Calculated properties

| compound | space group | case | functional | orientation-averaged phonon thermal conductivity at 600 K from the Boltzmann transport equation using r²SCAN and a modified mass for one element [W/(m·K)] | lattice thermal conductivity along the most conductive direction at 600 K (BTE, r2SCAN, atomic mass of one element changed) [W/(m·K)] | κ_lat along the lowest-conductivity axis (T = 600 K, BTE, r²SCAN, mass of one atomic species changed) [W/(m·K)] | ratio of maximum to minimum directional lattice thermal conductivity at 600 K from the Boltzmann transport equation with r2SCAN and an altered atomic mass for one element | isotopically pure average lattice thermal conductivity at 600 K (r2SCAN, BTE, one element's mass changed) [W/(m·K)] | mean relative phonon linewidth at 600 K (BTE, r2SCAN, one element's mass changed) [%] |
|---|---|---|---|---|---|---|---|---|---|
| GaSiO3 | P-31m | temperature: 600, mass of: Ga, mass: 27.0 | Boltzmann equation in r2SCAN, with Ga's mass set to 27 | 24.34 | 29.93 | 13.14 | 2.28 | 24.42 | 1.50 |
| CaTm2O4 | Fd-3m | temperature: 600, mass of: Tm, mass: 45.0 | Boltzmann equation in r2SCAN, with Tm's mass set to 45 | 9.11 | 9.11 | 9.11 | 1.00 | 9.15 | 2.11 |